First-principles data

Compound; Space group; System; Functional; Remark; Result
Ag3SbF12; P-1; neutral Vac_F (site 1 of 6), 32-atom cell; r2SCAN+D3(BJ); -; "net spin moment of the cell 1 μB; largest spin moment on one atom 0.498 μB"
In3Ga5P8; Amm2; neutral P vacancy (site 2 of 5), 32-atom cell; r2SCAN+D4; -; "net spin moment of the cell 0.934 μB; largest spin moment on one atom 0.098 μB"
ZrVO4F; C2/m; neutral Zr_V, 28-atom cell; r2SCAN+rVV10; -; "net spin moment of the cell 1 μB; largest spin moment on one atom 0.417 μB"
trilithium tantalate (Li3TaO4); P2/c; neutral Vac_Li (site 6 of 6), 48-atom cell; vdW-DF; -; "net spin moment of the cell 0.998 μB; largest spin moment on one atom 0.157 μB"
delafossite CuAlO2; R-3m; Fe substituting for Cu, 25% Fe; r2SCAN+rVV10; -; "net spin moment of the cell 3 μB; largest spin moment on one atom 2.776 μB"
monoclinic zirconium(IV) molybdate; C2/c; Ta_Zr, 1 in 4; r2SCAN; -; "net spin moment of the cell 1 μB; largest spin moment on one atom 0.188 μB"
SrAl2S4; Cccm; neutral Al vacancy, 28-atom cell; HSE06; doubtful; "net spin moment of the cell 0.500 μB; largest spin moment on one atom 0.098 μB"
bixbyite diindium trioxide; -; Be_In (site 2 of 2), 1 in 16; vdW-DF2; -; "net spin moment of the cell 0.999 μB; largest spin moment on one atom 0.226 μB"
Sr2OI2; Ibam; S_I, 1 in 12; r2SCAN+rVV10; -; "net spin moment of the cell 1 μB; largest spin moment on one atom 0.647 μB"
Na2NbVS4; P-6m2; Ti substituting for V, 1 in 4; PBEsol; doubtful; "net spin moment of the cell 0.121 μB; largest spin moment on one atom 0.031 μB"
Ti2RhCo5; I4/mmm; Al_Co (next to 8 Co and 4 Ti), 1 in 20; PBEsol; doubtful; net spin moment of the cell 3.064 μB
Fr2PdSe2; Immm; Cl substituting for Se, 1 in 14; r2SCAN+D3(BJ)-ATM; -; "net spin moment of the cell 1 μB; largest spin moment on one atom 0.451 μB"
LiCu3MnSe4; P-43m; neutral Cu_Mn, 36-atom cell; HSE06; -; "net spin moment of the cell 6.026 μB; largest spin moment on one atom 3.819 μB"
BiInF6; R-3; neutral Vac_In, 32-atom cell; r2SCAN; -; "net spin moment of the cell 3 μB; largest spin moment on one atom 0.281 μB"
CsScS2; R-3m; neutral Sc_i, 28-atom cell; r2SCAN+rVV10; doubtful: the moment doesn't fit the electron count, so bands are partly filled on this k-mesh; "net spin moment of the cell 2.263 μB; largest spin moment on one atom 0.459 μB"
thortveitite-type scandium digermanate; -; Ti_Sc, 1 in 6; r2SCAN; -; "net spin moment of the cell 1 μB; largest spin moment on one atom 0.699 μB"
Li2AgBiCl6; R3; neutral Li_i, 30-atom cell; PBEsol; -; "net spin moment of the cell 1 μB; largest spin moment on one atom 0.360 μB"
HgZn5S6; P3m1; Bi_S (site 5 of 6), 1 in 24; PBEsol; doubtful: the moment doesn't fit the electron count, so bands are partly filled on this k-mesh; "net spin moment of the cell 0.556 μB; largest spin moment on one atom 0.124 μB"
WMn2Si; P4/mmm; Ge_Si, 1 in 8; BLYP; doubtful; "net spin moment of the cell 0.436 μB; largest spin moment on one atom 0.035 μB"
Cs4BeP2; R-3m; neutral Vac_Cs (11-fold site), 28-atom cell; PBEsol; doubtful; "net spin moment of the cell 0.226 μB; largest spin moment on one atom 0.012 μB"
cubic zinc monosulfide; -; Mn_Zn, 1 in 16; r2SCAN; -; "net spin moment of the cell 5 μB; largest spin moment on one atom 4.324 μB"
Y2Sc3In3N8; Cmm2; neutral Sc vacancy (site 1 of 2), 32-atom cell; PBEsol; doubtful: the moment doesn't fit the electron count, so bands are partly filled on this k-mesh; "net spin moment of the cell 0.760 μB; largest spin moment on one atom 0.181 μB"
2H-ScCuO2; -; Mo_Sc, 1 in 8; optB88-vdW; -; "net spin moment of the cell 3 μB; largest spin moment on one atom 2.296 μB"
double perovskite Ca2AlTaO6; -; N_O (site 1 of 3), 1 in 24; r2SCAN; -; "net spin moment of the cell 1 μB; largest spin moment on one atom 0.633 μB"